First-principles data

a Pd6CuZn2(100) slab in Fmmm (4.0 Å film) was studied in HSEsol, where its E_vac − E_F equals 5.01 eV.

a HfTi2C(100) slab in Cmmm (4.6 Å film) was studied in LDA, where its DOS near E_F (about ±0.2 eV) equals 1.372 states/eV per atom.

Zr3FeSi3 in C2/m was studied in PBEsol, where its DOS near E_F (about ±0.4 eV) equals 0.541 states/eV per atom.

an In3Te(001) slab in Pnma (16.1 Å film) was studied in HSE06, where its theoretical electronic band gap equals 0.00 eV.